Simulation summary

DD-r²SCAN gives lithium on the zinc site (LiZn) in ZnSe (charge-state-specific ground-state geometry) (remark: not checked against measurements) a triply degenerate eigenvalue of the elastic dipole tensor (q = -1, E$_{F}$ = E$_{v}$, > 0 for dilatation of the crystal) of -0.4 eV.